Li2PtH4 (space group I4/mmm) by r2SCAN+rVV10 => ΔH_f -0.5 eV/atom